Computed values

At the r2SCAN meta-GGA level, dolomite-type SrSn(BO3)2 (R-3) shows an average linear thermal expansion coefficient at 300 K of 4.5 10⁻⁶/K, an average linear CTE (300–1000 K) of 5.7 10⁻⁶/K, an αL (full QHA, 300 K) of 4.5 10⁻⁶/K, a Gruneisen constant at 300 K of 0.64, a thermal pressure slope αV·KT at 300 K of 1.4 MPa/K and a ΔVZP/V_static of 0.67 % of volume.
According to r²SCAN+SOC, electrons in Bi2Ti4O11 (C2/c) has a thermoelectric power at 600 K and a carrier density of 1e+18 cm⁻³ of -682 uV/K, a thermoelectric power at 600 K and a carrier density of 1e+19 cm⁻³ of -484 uV/K, a thermoelectric power at 600 K and a carrier density of 1e+20 cm⁻³ of -288 uV/K and a thermoelectric power at 600 K and a carrier density of 1e+21 cm⁻³ of -105 uV/K.